At the r2SCAN+rVV10 level, monoclinic Li2ZnGeO4 (space group Pc) shows a net spin moment of 0.0 μB/atom.
At the r2SCAN level, cubic Ru3Si7 (space group Im-3m) shows a net spin moment of 0.0 μB/atom.
At the HSE06 level, orthorhombic CdAsP (space group Pna2_1) shows a net spin moment of 0.0 μB/atom.
At the r2SCAN level, orthorhombic Sc3CuO (space group Cmcm) shows a net spin moment of 0.0 μB/atom.